{"formula": "Sc6Sn2O", "sg": "P-3m1", "xc": "r2SCAN-L", "density of states within about 0.4 eV of the Fermi level [states/eV per atom]": 1.093}
{"formula": "Pt3Cu2Al10", "sg": "I4/mmm", "case": "neutral aluminum vacancy (V_{Al}) (next to 6 Al, 2 Cu and 2 Pt), 30-atom supercell", "xc": "DFT (r2SCAN)", "mean outward shift of the defect site's first shell of neighbours [Å]": 0.001, "largest shift of a host atom [Å]": 0.043}
{"formula": "RuRh3(110) slab", "sg": "P4/mmm", "case": "5.7 Å thick", "xc": "DFT (PBEsol)", "surface energy [J/m²]": 3.00}
{"formula": "SrAgZn", "sg": "P-62m", "xc": "BEEF-vdW", "density of states within about 0.4 eV of the Fermi level [states/eV per atom]": 0.631}
{"formula": "Hf3Ti2Se10", "case": "sheet", "xc": "DFT (PBEsol)", "calculated gap between filled and empty levels [eV]": 0.000}
{"formula": "InAl5Sb6", "sg": "Pm", "case": "titanium substitutional on aluminum (Ti_{Al}) (site 3 of 5), 1-in-10 replacement", "xc": "r2SCAN+rVV10", "net spin moment of the cell [μB]": 1, "largest spin moment on one atom [μB]": 0.952}
{"formula": "MoSTe", "sg": "P-6m2", "case": "neutral S vacancy, 54-atom cell, from the pure elements", "xc": "MS-B86bl", "remark": "doubtful: it includes the strain energy of another functional's geometry", "formation energy [eV]": 3.34}
{"formula": "SrPd3Ga", "sg": "P4/nmm", "xc": "DFT-LDA", "remark": "doubtful: it includes the strain energy of another functional's geometry", "formation energy [eV per atom]": -0.58}
{"formula": "Ba3SiS2O3", "sg": "R3m", "xc": "r2SCAN+D3(BJ)", "remark": "doubtful: the cell and its end members may not have kept one structure", "energy of mixing from Ba3SiO5 and Ba3SiS5 in the P-43m structure [meV/atom]": 0.047}
{"formula": "NdRuAsO(100) slab", "sg": "P4/nmm", "case": "4.0 Å thick", "xc": "PBEsol+SOC", "surface energy [J/m²]": 1.44}
{"formula": "Zn6S5Se", "sg": "P1", "case": "neutral zinc vacancy (V_{Zn}) (site 3 of 6), relative to the pure elements, supercell of 36 atoms", "xc": "DFT (PBEsol)", "formation energy [eV]": 4.08}
{"formula": "Ti5Ga2Sn", "sg": "Fmmm", "case": "Sb substituting for Sn, 1 in 4", "xc": "r2SCAN+SOC", "substitution energy [eV]": -0.70}
{"formula": "stannite-type Cu2CdSiTe4", "xc": "TM", "calculated widest gap near the Fermi level [eV]": 0.550, "calculated gap between filled and empty levels [eV]": 0.550}
{"formula": "Ca2MoN3", "sg": "P-1", "case": "carbon substitutional on nitrogen (C_{N}) (site 2 of 3), 1-in-18 replacement", "xc": "r2SCAN+rVV10", "net spin moment of the cell [μB]": 1, "largest spin moment on one atom [μB]": 0.178}
{"formula": "YRhNiB2C", "sg": "I-4m2", "xc": "DFT (PBEsol)", "density of states within about 0.4 eV of the Fermi level [states/eV per atom]": 0.213}
{"formula": "FePd2Au", "sg": "P4/mmm", "xc": "hybrid DFT (HSE06)", "remark": "doubtful: it includes the strain energy of another functional's geometry", "formation energy [eV per atom]": -0.28}
{"formula": "Sr2Pt3Zn6", "case": "(10-10) film, about 13 Å thick (on the ordered crystal's own axes), with Au for the outermost Pt", "xc": "DFT (PBEsol)", "work function [eV]": 3.54}
{"formula": "iron monosilicide", "sg": "Pm-3m", "xc": "OFR2", "remark": "doubtful: the average over energy may be far from the value at the Fermi level itself, and can even change the other way", "density of states within about 0.4 eV of the Fermi level [states/eV per atom]": 0.491}
{"formula": "Ba2CaAu", "sg": "P4mm", "xc": "DFT (r2SCAN)", "density of states within about 0.4 eV of the Fermi level [states/eV per atom]": 0.980}
{"formula": "In4Sn5", "sg": "I4/mmm", "case": "neutral tin vacancy (V_{Sn}) (next to 6 In and 6 Sn), In-rich environment, 27 atoms per supercell", "xc": "r2SCAN+rVV10", "formation energy [eV]": 0.31}
{"formula": "dizirconium silicide(10-10) slab", "sg": "P-62m", "case": "6.3 Å thick", "xc": "DFT (r2SCAN)", "mean distance to the nearest neighbour [Å]": 2.738, "distance between the film's outermost nuclei [Å]": 4.674, "shortest distance between two atoms [Å]": 2.684}
{"formula": "InAlO3", "sg": "Cmc2_1", "xc": "r2SCAN+D3(BJ)", "formation energy [eV per atom]": -2.52}
{"formula": "Cd2HgZn3S6", "sg": "P3m1", "case": "neutral Hg-on-Zn antisite (site 2 of 3), 36-atom cell", "xc": "DFT (r2SCAN)", "calculated widest gap near the Fermi level [eV]": 1.150, "calculated gap between filled and empty levels [eV]": 1.150}
{"formula": "RhSb3Se3S5", "sg": "Cm", "xc": "r2SCAN+D3(BJ)", "density of states within about 0.4 eV of the Fermi level [states/eV per atom]": 0.380, "energy of mixing from RhSb3S8 and RhSb3Se8 in the R-3m structure [meV/atom]": 5.365}